Calculated properties

We ran DFT-r2SCAN on fct CoPt and found that its lowest optical phonon at the zone centre (negative if imaginary) is 156.3 cm⁻¹. We ran DFT (LDA) on calcium rhenium fluoride (CaReF₆) (space group R-3) (+1% equibiaxial strain in (11-20)) and found that its largest spin moment on one atom is 2.435 μB. We ran PET-MAD-S 1.6+D3(BJ) (machine-learned potential) on ordered RbAl₀.₂₅Ga₀.₇₅Si₀.₅Ge₀.₅ (space group Imm2) (uniaxial strain ∥ [001]: +2.4%, transverse dimensions constant) and found that its lowest optical phonon at the zone centre (negative if imaginary) is 47.81 cm⁻¹. When ordered Ga₀.₅Al₀.₂₅In₀.₂₅P (space group Cm) is calculated with DFT (LDA), the energy of formation is -0.2 eV/atom.